Simulation summary

Task: estimate the optB88-vdW//rev-vdW-DF2 result for the reaction chd* → cyclo[CH2CHCHCHCHCH]* + H* on Rh(111) precovered with 3.0 CH2CHCH2 per nm² (1.01 nm² cell, chd: 1,3-cyclohexadiene) (remark: the same calculation in rev-vdW-DF2 missed its lab check on clean surfaces' barriers; the layer rearranges into a higher form than its reference, and a lower one may exist; the barrier may be too high, as the path starts above the reactants' lowest state).
Answer: E_TS − E_IS, with the adsorbed reactant as initial state 0.42 eV

Q: What does rev-vdW-DF2 give for the decomposition of surface-bound AlCl3 to surface-bound AlCl2 and Cl on Al-terminated RuAl(100) bearing an Cl precoverage of 5.6 per nm² (A = 1.07 nm²) (remark: this method missed its lab check on clean surfaces' barriers; the saddle has no imaginary mode on a rigid slab; the search may have missed a lower arrangement of the layer)?
A: The E_TS − E_IS, with the adsorbed reactant as initial state is 0.56 eV.